Simulation summary

- MgCoZn12 (C2/m), neutral Co-on-Zn antisite (site 2 of 4), 28-atom cell: DFT (r2SCAN) DOS near EF (about ±0.4 eV) 0.320 states/eV per atom